DFT results

crystal & symmetry & system & theory & formation energy with Fermi level in mid gap [eV] \\
\hline
Mg6TiO8 & Fm-3m & interstitial Ti, in the growth that favours it most & r2SCAN with HSE06 band edges & -4.21 \\